gallium nitride, pair made of nitrogen-site phosphorus and a hydrogen interstitial (P_N–H_i), charge 0, spin 1/2, about Cs symmetry, nucleus: Ga with 4 N at 1.91 to 1.96 Å, 4.21 Å from the atom with the most spin, mean of 2 alike by r²SCAN on HSE06 geometries (remark: this charge is never the stable one; the isotropic part lacks core polarization; in a test radical the isotropic part was over 25% off the all-electron value) => isotropic hf interaction constant a of ⁶⁹Ga 39.9 MHz, axial hyperfine coupling constant b of ⁶⁹Ga (with A∥ = a + 2b) 2.42 MHz